At the r2SCAN+rVV10 level, single Cd atom on free-standing monolayer 1H-WS2 with one S of the top layer substituted by O (landing site when arriving from above, periodic 81-atom sheet) shows an ε_HOMO relative to E_vac on the atom's side of -5.47 eV and a lowest unoccupied level relative to vacuum on the atom side of -4.08 eV.